* the reaction Ru(Me-amd)2(CO)2* → Ru(Me-amd)2(CO)* + CO* on Ru(0001) precovered with 5.0 CH3 per nm², 1.59 nm² cell, Me-amd: N,N'-dimethylacetamidinate: optB88-vdW//rev-vdW-DF2 (remark: the same calculation in rev-vdW-DF2 missed its lab check on clean surfaces' barriers) reaction barrier measured from the adsorbed reactant 0.57 eV
* reaction AlH(N(CH3)3)* → AlH* + N(CH3)3* on Al/Cu-terminated θ-CuAl2(101): optB88-vdW//rev-vdW-DF2 (remark: the same calculation in rev-vdW-DF2 missed its lab check) reaction barrier measured from the adsorbed reactant 0.75 eV
* reaction Co(iPr-dad)2* → Co(iPr-dad)* + iPr-dad* on Co/Si-terminated CoSi(100) precovered with 15.4 Si per nm², 1.56 nm² cell, iPr-dad: 1,4-diisopropyl-1,4-diazabutadiene: RPBE//rev-vdW-DF2 (remark: the surface itself rearranges; an adsorbed state may be short-lived; the barrier may be far too high, as the path may not begin at the reactant's lowest pose; the layer is metastable; only an estimate, as no saddle converged) reaction barrier measured from the adsorbed reactant 1.09 eV
* elementary step SiH3N(CH3)2* → N(CH3)2* + SiH3* on the Si-terminated C54-TiSi2(111) slab bearing 8.8 Br per nm², 1.36 nm² surface supercell: rev-vdW-DF2 (remark: this method missed its lab check on clean surfaces' barriers; the surface itself rearranges; an adsorbed state may be short-lived; it may split as it lands; the layer has a lower arrangement that the search missed; the layer rearranges into a higher form than its reference, and a lower one may exist; the search may have missed a lower arrangement of the layer; may include a further rebuilding of the surface; the layer is metastable; only an estimate, as no saddle converged) reaction barrier measured from the adsorbed reactant 2.01 eV
* N2O(ads) → NO(ads) + N(ads) on Ir(111) at an O precoverage of 9.7 nm⁻², 1.03 nm² surface supercell: r2SCAN+rVV10//rev-vdW-DF2 (remark: the same calculation in rev-vdW-DF2 missed its lab check on clean surfaces' barriers; the layer rearranges into a higher form than its reference, and a lower one may exist; the search may have missed a lower arrangement of the layer) reaction barrier measured from the adsorbed reactant 1.40 eV, activation barrier for the back reaction starting from separately adsorbed products 0.88 eV, transition-state level on the energy profile, with the gas-phase reactant as zero 1.10 eV
* the reaction TaI* → Ta* + I* on Al-terminated Al3Ta(110) precovered with 17.2 Al per nm², 1.4 nm² cell: r2SCAN+rVV10//rev-vdW-DF2 (remark: the same calculation in rev-vdW-DF2 missed its lab check on clean surfaces' barriers; the surface itself rearranges; an adsorbed state may be short-lived; the barrier may be far too high, as the path may not begin at the reactant's lowest pose; only an estimate, as no saddle converged; the top lies below the separated reactants or products) reaction barrier measured from the adsorbed reactant 0.64 eV, activation barrier for the back reaction starting from separately adsorbed products -0.30 eV
* reaction Hdmap* → dmap* + H* on Al-terminated Ni2Al3(10-11), Hdmap: 1-dimethylamino-2-propanol, dmap: 1-dimethylamino-2-propoxide: RPBE//rev-vdW-DF2 reaction barrier measured from the adsorbed reactant 0.27 eV, transition-state level on the energy profile, with the gas-phase reactant as zero 0.13 eV
* the reaction CHCHC* → CHC* + CH* on Si/Ti-terminated Ti5Si3(0001): r2SCAN+rVV10//rev-vdW-DF2 (remark: the same calculation in rev-vdW-DF2 missed its lab check; run without spin, with rev-vdW-DF2's change with spin added; the program warned about an electronic state) reaction barrier measured from the adsorbed reactant 1.28 eV
* the reaction Hf(CH3)Cp2* → Hf(CH3)(Cp)* + (Cp)* on Hf/N-terminated HfN(100): RPBE//rev-vdW-DF2 reaction barrier measured from the adsorbed reactant 0.70 eV
* loss of CH3CH(CH2)CH3 from cyclopentadienyl Al(CH3CH(CH2)CH3)2(Cp)* to give Al(CH3CH(CH2)CH3)(Cp)* and CH3CH(CH2)CH3* on the Al termination of RuAl(100): r2SCAN+rVV10//rev-vdW-DF2 (remark: the same calculation in rev-vdW-DF2 missed its lab check; an adsorbate's ring lies on the surface, and has nearly left its metal) reaction barrier measured from the adsorbed reactant 0.83 eV
* CH3CH2I* → CH3CHI* + H* on acac-precovered Rh(111) (1.9 acac/nm²), 1.57 nm² cell, acac: acetylacetonate: r2SCAN+rVV10//rev-vdW-DF2 (remark: the same calculation in rev-vdW-DF2 missed its lab check on clean surfaces' barriers; the slab's lower magnetic state isn't used) reaction barrier measured from the adsorbed reactant 0.73 eV, activation barrier for the back reaction starting from separately adsorbed products 0.76 eV
* SiH4* → SiH3* + H* over Si-terminated NbSi2(10-12) in the presence of 7.8 CH3 per nm², 1.53 nm² surface supercell: RPBE//rev-vdW-DF2 (remark: the surface itself rearranges; the layer rearranges into a higher form than its reference, and a lower one may exist; may include a further rebuilding of the surface; the reactant is unbound in this method, so this means little) reaction barrier measured from the adsorbed reactant 0.02 eV
* reaction Mo((CH3)3CN)2Cl2* → Mo(CH3C(CH2)(CH3)N)((CH3)3CN)Cl2* + H* on Mo(110) precovered with 2.3 (CH3)3CN per nm², 1.75 nm² surface supercell: rev-vdW-DF2 (remark: this method missed its lab check on clean surfaces' barriers; it may split as it lands) reaction barrier measured from the adsorbed reactant 0.68 eV
* reaction Zr(MeCp)2* → Zr(MeCp)* + (MeCp)* on Al-terminated D023-ZrAl3(110): r2SCAN+rVV10//rev-vdW-DF2 (remark: the same calculation in rev-vdW-DF2 missed its lab check) reaction barrier measured from the adsorbed reactant 0.82 eV
* the reaction SiH2I2* → SiH2I* + I* on Si-terminated IrSi(011) (axes b < a < c) precovered with 19.1 Ir per nm², 1.57 nm² cell: r2SCAN+rVV10//rev-vdW-DF2 (remark: the same calculation in rev-vdW-DF2 missed its lab check on clean surfaces' barriers; it may split as it lands; the surface itself rearranges; the saddle is mainly another motion than the bond's breaking) reaction barrier measured from the adsorbed reactant 0.42 eV
* bond cleavage in Mo(NH3)(CO)5* yielding Mo(NH2)(CO)5* and H* on the Mo/N-terminated (001) facet of β-phase Mo2N: RPBE//rev-vdW-DF2 (remark: only an estimate, as no saddle converged) reaction barrier measured from the adsorbed reactant 2.13 eV
* formation of acac* and Si(CH3)3* from Si(CH3)3(OC(CH3)(CHC(CH3)(O)))* on the (0001) surface of cobalt, acac: acetylacetonate: r2SCAN+rVV10//rev-vdW-DF2 (remark: the same calculation in rev-vdW-DF2 missed its lab check) reaction barrier measured from the adsorbed reactant 1.08 eV, transition-state level on the energy profile, with the gas-phase reactant as zero -1.20 eV
* CH2CNCH2* → CH2NCCH* + H* on Al/Cu-terminated η2-CuAl(001) (axes b < c < a): r2SCAN+rVV10//rev-vdW-DF2 (remark: the same calculation in rev-vdW-DF2 missed its lab check) reaction barrier measured from the adsorbed reactant 1.83 eV
* the reaction N(CH3)2* → CH3NCH2* + H* on Si-terminated Mo3Si(110) precovered with 11.8 Si per nm², 1.35 nm² cell: optB88-vdW//rev-vdW-DF2 (remark: the same calculation in rev-vdW-DF2 missed its lab check on clean surfaces' barriers; the surface itself rearranges; the barrier may be too low, as DFT didn't follow the whole path) reaction barrier measured from the adsorbed reactant 1.49 eV, activation barrier for the back reaction starting from separately adsorbed products 1.35 eV
* Ni(PF3)4* → Ni(PF3)3* + PF3* step on a mixed Ni/Si-terminated NiSi(111) slab carrying 2.6 co-adsorbed H per nm², 1.54 nm² surface supercell: rev-vdW-DF2 (remark: this method missed its lab check on clean surfaces' barriers) reaction barrier measured from the adsorbed reactant 1.22 eV, transition-state level on the energy profile, with the gas-phase reactant as zero 0.70 eV
* the reaction CH3CH2CH* → CH3CH2C* + H* on Si-terminated Mo5Si3(110): r2SCAN+rVV10//rev-vdW-DF2 (remark: the same calculation in rev-vdW-DF2 missed its lab check) reaction barrier measured from the adsorbed reactant 0.55 eV
* the reaction H2* → 2 H* on Al/Co-terminated CoAl(110) precovered with 7.7 CH3 per nm², 0.91 nm² cell: RPBE//rev-vdW-DF2 (remark: it may split as it lands) reaction barrier measured from the adsorbed reactant 1.46 eV
* SiH3CH3(ads) → CH3(ads) + SiH3(ads) on Si-terminated WSi2(112) (tetragonal phase) precovered with 4.0×10¹⁴ N(CH3)2 per cm², 1.24 nm² surface supercell: RPBE//rev-vdW-DF2 (remark: the barrier may be too low, as DFT didn't follow the whole path; the reactant is unbound in this method, so this means little) reaction barrier measured from the adsorbed reactant 2.16 eV
* reaction CoCp(CO)2* → CoCp(CO)* + CO* on Si-terminated CoSi2(111) precovered with 5.4 CH3 per nm², 1.49 nm² surface supercell: optB88-vdW//rev-vdW-DF2 (remark: the same calculation in rev-vdW-DF2 missed its lab check on clean surfaces' barriers; the surface itself rearranges) reaction barrier measured from the adsorbed reactant 0.20 eV, transition-state level on the energy profile, with the gas-phase reactant as zero -1.13 eV, TS energy shift, covered minus clean surface, gas-referenced -0.69 eV
* the reaction SiH2Cl2* → SiH2Cl* + Cl* on Si-terminated PtSi(011) (axes b < a < c) precovered with 5.1 F per nm², 1.58 nm² cell: optB88-vdW//rev-vdW-DF2 (remark: the same calculation in rev-vdW-DF2 missed its lab check on clean surfaces' barriers) reaction barrier measured from the adsorbed reactant 1.84 eV, transition-state level on the energy profile, with the gas-phase reactant as zero 1.37 eV
* reaction AlH(EtCp)* → Al(EtCp)* + H* on Al-terminated NiAl(100): r2SCAN+rVV10//rev-vdW-DF2 (remark: the same calculation in rev-vdW-DF2 missed its lab check; an adsorbate's ring lies on the surface, and has nearly left its metal) reaction barrier measured from the adsorbed reactant 0.69 eV
* reaction Ti(HN(CH3)2)CpN* → TiCpN* + HN(CH3)2* on N/Ti-terminated TiN(100): r2SCAN+rVV10//rev-vdW-DF2 (remark: the same calculation in rev-vdW-DF2 missed its lab check) reaction barrier measured from the adsorbed reactant 1.10 eV
* reaction H2* → 2 H* on Si-terminated TaSi2(10-12) precovered with 11.8 Si per nm², 1.53 nm² surface supercell: r2SCAN+rVV10//rev-vdW-DF2 (remark: the same calculation in rev-vdW-DF2 missed its lab check on clean surfaces' barriers) reaction barrier measured from the adsorbed reactant 0.52 eV, activation barrier for the back reaction starting from separately adsorbed products 1.85 eV, transition-state level on the energy profile, with the gas-phase reactant as zero 0.46 eV
* dissociation of adsorbed MoF5 into adsorbed MoF4 and F on Mo/Si-terminated tetragonal MoSi2(110): r2SCAN+rVV10//rev-vdW-DF2 (remark: the same calculation in rev-vdW-DF2 missed its lab check; it probably has a faster way to split) reaction barrier measured from the adsorbed reactant 0.39 eV, transition-state level on the energy profile, with the gas-phase reactant as zero -3.30 eV
* the reaction BHF2* → BHF* + F* on Pt(111): r2SCAN+rVV10//rev-vdW-DF2 (remark: the same calculation in rev-vdW-DF2 missed its lab check; only an estimate, as no saddle converged; further bonds break past the saddle; the top lies below the separated reactants or products) reaction barrier measured from the adsorbed reactant 0.32 eV, transition-state level on the energy profile, with the gas-phase reactant as zero 0.17 eV